compound	space group	system	functional	remark	specific surface energy [J/m2]
Y2I2Cl	C2/m	(40-1) surface	r2SCAN+rVV10	perhaps lowered by a distortion	0.20
tetragonal MnNb2O3 (210)	P4/mmm	-	PBEsol	-	1.83
cubic Ba8HfIr4O24Ta3 (111)	Pm-3m	-	r2SCAN	-	1.55
triclinic Ge6SbSc3Te12 (100)	P-1	-	r2SCAN+rVV10	-	0.33
CsRb3Cd4Cl12	Pm	(010) surface	r2SCAN+rVV10	-	0.33
wakefieldite (O4VY)	-	(310) surface plane	r2SCAN	-	0.81
orthorhombic AcBaNO3Si (010)	Pnma	-	r2SCAN	-	1.09
hexagonal ordered AlAs0.25P0.75 (11-20)	P63mc	-	r2SCAN+rVV10	-	1.02